Calculated properties

According to PBEsol, MgGeSe₂ [P3̄m1] has a hole effective mass (harmonic mean over directions) of 0.374 mₑ, an arithmetic mean of the Voigt and Reuss shear moduli of 36.79 GPa, a modulus of elasticity (Hill average) of 92.72 GPa, a stiffness matrix element C11 of 106.8 GPa and a stiffness matrix element C12 of 41.87 GPa.
According to r2SCAN, Ge₄SnTe₅ [Immm] has a ρ of 6.264 g/cc, an average nearest-neighbor distance of 2.976 Å, an a-axis length of 4.274 Å, a length of lattice vector b of 6.063 Å, a unit cell dimension c of 21.43 Å and a mean Ge-site bond distance (CN = 6) of 3.012 Å.
At the LDA level, Sr₂CaAl₃ [P4/mmm] (remark: doubtful: it includes the strain energy of another functional's geometry) shows an E_f of -0.16 eV per atom.
At the PBEsol level, IrPt₂Ag [Pmmm] (constrained to the IrPt₂Cu lattice) shows a lowest optical phonon frequency at Γ (imaginary shown as negative) of 110.5 cm^-1.
At the r²SCAN+SOC level, Zr2GaAl3 [R-3m] shows a volume per atom of 17.3 Å³/atom.
At the RPA@PBEsol level, MnPtNi2 [P4/mmm] (remark: doubtful: it includes the strain energy of another functional's geometry) shows an E_f of -0.31 eV per atom.
At the LDA level, In4AlP4Sb [Imm2] (+1.5% uniaxial strain along [010], other dimensions held) shows a strain energy Es of 2.099 meV atom⁻¹ and a σ (uniaxial, tension positive) of 1.748 GPa.
At the GFN1-xTB (tight binding) level, SiN₂ [Pa3̄] (uniaxial strain ∥ [111]: +1%) shows a volume per atom of 7.8 Å³/atom.
At the PBEsol level, Ni₃Si [Fm3̄m] shows an E_f of -0.43 eV per atom. Experiment gives Ni3Si (Pm-3m) a formation enthalpy of -149 kJ/mol (298 K).
At the optB88-vdW level, YPd₂Al [R3̄m] shows a D(E) averaged from about 0.2 eV below to about 0.2 eV above EF of 0.529 states/eV per atom and a mean Fermi velocity ⟨vF⟩ of 6.037 10⁵ m/s.
According to PET-MAD-S 1.6 (machine-learned potential), Pb2Sn2HgSe5 [Cm] (on the lattice of Pb2Sn2HgS5) has a lowest optical phonon frequency at Γ (imaginary shown as negative) of 27.58 cm^-1.
At the MACE-MPA-0 (machine-learned potential) level, zeta′-Au₅Sn shows a lowest optical phonon frequency at Γ (imaginary shown as negative) of 29.06 cm^-1.
At the PBEsol level, CaZnAgIn [F-43m] (remark: without LO-TO splitting) shows a maximum zone-center phonon frequency (no LO-TO splitting) of 207 cm^-1.
At the r²SCAN+D3(BJ)-ATM+SOC level, In₆P₃AsSb₂ [P3m1] (uniaxial strain ∥ [11̄00]: -0.5%) shows a strain energy Es of 0.165 meV atom⁻¹ and a σ (uniaxial, tension positive) of -0.368 GPa.
According to PET-OMat-S (machine-learned potential), Ba2Ga4TeSe7 [Pm] has an E_f of -1.05 eV per atom.
At the PBEsol level, Mg₃HgS₂Se₂ [R3m] (constrained to the Cd₃HgS₂Se₂ lattice) shows a theoretical smallest direct gap of 0.985 eV.